Simulation summary

One Kr atom in amorphous MgSiO3 (at one cell's bottleneck, in a ring of 4 Mg, 3 Si and 7 O atoms, centred 1.56 Å from the nearest atom of the undisturbed glass, closest contact Kr to O 2.58 Å) was studied in transition-state theory on r2SCAN+rVV10 (remark: not checked against measurements; a learned potential made the glass; bonds of the glass change; a lower path may be missing; uncertain by an order of magnitude or more; a real film may be far more permeable), where its log10 of the permeability in mol/(m s Pa) (that cell's, dilute gas, 25 °C) equals -80.5, its log10 of the permeability in mol/(m s Pa) (that cell's, dilute gas, 200 °C) equals -56.1, its log10 of the permeability in mol/(m s Pa) (that cell's, dilute gas, 400 °C) equals -43.7 and its log10 of the permeability in mol/(m s Pa) (that cell's, dilute gas, 900 °C) equals -31.2.

One Ar atom in a-As2Se3 was studied in transition-state theory on PBE0-D3(BJ) on r2SCAN+rVV10 geometries (remark: not checked against measurements; a learned potential made the glass; uncertain by an order of magnitude or more; a real film may be far more permeable; in some cells one of the path's saddles is unconfirmed, so the barrier may be too low, or a lower path may be missing, or the top is approximate, as no saddle converged), where its log10 of the permeability in mol/(m s Pa) (dilute gas, 25 °C, median over 5 cells) equals -30.3, its log10 of the permeability in mol/(m s Pa) (dilute gas, 200 °C, median over 5 cells) equals -24.3 and its log10 of the permeability in mol/(m s Pa) (dilute gas, 400 °C, median over 5 cells) equals -21.2.

Within transition-state theory on r2SCAN+rVV10, one NO molecule in amorphous SiBCN containing 8 atomic percent hydrogen (modeled as Si28B24N54C8H10) (at one cell's bottleneck, in a ring of 8 Si, 3 B and 11 N atoms, centred 1.95 Å from the nearest atom of the undisturbed glass, closest contact O to H 2.00 Å) (remark: not checked against measurements; the glass is a bond-switching model; the search can miss sites where the gas takes an electron or reacts; may hold only below about 10^4 Pa; for the intact gas, which may also react with the glass; uncertain by an order of magnitude or more; a real film may be far more permeable) is found to have a log10 of the permeability in mol/(m s Pa) (that cell's, dilute gas, 25 °C) of -28.0.

Within transition-state theory on rev-vdW-DF2 on r2SCAN+rVV10 geometries, one H2 molecule in a-GeSe2 (remark: not checked against measurements; a learned potential made the glass; uncertain by an order of magnitude or more; a real film may be far more permeable) is found to have a log10 of the permeability in mol/(m s Pa) (dilute gas, 25 °C, median over 5 cells) of -19.3, a log10 of the permeability in mol/(m s Pa) (dilute gas, 200 °C, median over 5 cells) of -16.9 and a log10 of the permeability in mol/(m s Pa) (dilute gas, 400 °C, median over 5 cells) of -15.5.

Within transition-state theory on r2SCAN on r2SCAN+rVV10 geometries, one H2O molecule in borosilicate glass with four B to 15 Si (modelled as Si30B8O72) (remark: not checked against measurements; the glass is a bond-switching model; may hold only below about 10^5 Pa; uncertain by an order of magnitude or more; a real film may be far more permeable; in some cells what the saddle joins is unconfirmed, or the barrier is only a lower bound for its path, or a lower path may be missing) is found to have a log10 of the permeability in mol/(m s Pa) (dilute gas, 25 °C, median over 5 cells) of -23.1.

One NH3 molecule in a-GeS2 was studied in transition-state theory on r2SCAN on r2SCAN+rVV10 geometries (remark: not checked against measurements; a learned potential made the glass; may hold only below about 10^-7 Pa; uncertain by an order of magnitude or more; a real film may be far more permeable; in some cells one of the path's saddles is unconfirmed, so the barrier may be too low, or a lower path may be missing, or the barrier is only a lower bound for its path, or the top is approximate, as no saddle converged), where its log10 of the permeability in mol/(m s Pa) (dilute gas, 25 °C, median over 5 cells) equals -19.6.

One Ar atom in a-HfAl2O5 was studied in transition-state theory on r2SCAN on r2SCAN+rVV10 geometries (remark: not checked against measurements; a learned potential made the glass; uncertain by an order of magnitude or more; a real film may be far more permeable; in some cells the top is approximate, as no saddle converged, or one of the path's saddles is unconfirmed, so the barrier may be too low, or a lower path may be missing), where its log10 of the permeability in mol/(m s Pa) (dilute gas, 25 °C, median over 5 cells) equals -108.5, its log10 of the permeability in mol/(m s Pa) (dilute gas, 200 °C, median over 5 cells) equals -73.7 and its log10 of the permeability in mol/(m s Pa) (dilute gas, 400 °C, median over 5 cells) equals -56.1.

Within transition-state theory on PBE0-D3(BJ) on r2SCAN+rVV10 geometries, one H2 molecule in a-SnO2 (remark: not checked against measurements; a learned potential made the glass; for the intact gas, which may also react with the glass; uncertain by an order of magnitude or more; a real film may be far more permeable; in some cells a lower path may be missing) is found to have a log10 of the permeability in mol/(m s Pa) (dilute gas, 25 °C, median over 5 cells) of -49.0, a log10 of the permeability in mol/(m s Pa) (dilute gas, 200 °C, median over 5 cells) of -36.0 and a log10 of the permeability in mol/(m s Pa) (dilute gas, 400 °C, median over 5 cells) of -29.5.

One H2O molecule in a-Hf2Si2O5N2 was studied in transition-state theory on r2SCAN on r2SCAN+rVV10 geometries (remark: not checked against measurements; a learned potential made the glass; may hold only below about 10^-5 Pa; for the intact gas, which may also react with the glass; may be too low, as a cell with no path isn't counted; uncertain by an order of magnitude or more; a real film may be far more permeable; in some cells the gas reacts beyond the saddle, or a lower path may be missing), where its log10 of the permeability in mol/(m s Pa) (dilute gas, 25 °C, median over 4 cells) equals -52.5.

Within transition-state theory on r2SCAN+rVV10, one NH3 molecule in silicon-rich hydrogenated amorphous silicon nitride (SiN:H) with 13% H (modelled as Si52N56H16) (remark: not checked against measurements; the glass is a bond-switching model; may hold only below about 10^5 Pa; for the intact gas, which may also react with the glass; uncertain by an order of magnitude or more; a real film may be far more permeable; in some cells the gas only turns or shifts at the saddle, or a lower path may be missing, or the gas reacts beyond the saddle, or one of the path's saddles is unconfirmed, so the barrier may be too low) is found to have a log10 of the permeability in mol/(m s Pa) (dilute gas, 25 °C, median over 5 cells) of -72.6.

One N2 molecule in a-Zr2Al2O7 was studied in transition-state theory on PBE0-D3(BJ) on r2SCAN+rVV10 geometries (remark: not checked against measurements; a learned potential made the glass; for the intact gas, which may also react with the glass; uncertain by an order of magnitude or more; a real film may be far more permeable; in some cells the gas is partly an ion, which semilocal DFT favours, or one of the path's saddles is unconfirmed, so the barrier may be too low, or a lower path may be missing, or the barrier is only a lower bound for its path), where its log10 of the permeability in mol/(m s Pa) (dilute gas, 25 °C, median over 5 cells) equals -103.1, its log10 of the permeability in mol/(m s Pa) (dilute gas, 200 °C, median over 5 cells) equals -70.8 and its log10 of the permeability in mol/(m s Pa) (dilute gas, 400 °C, median over 5 cells) equals -54.4.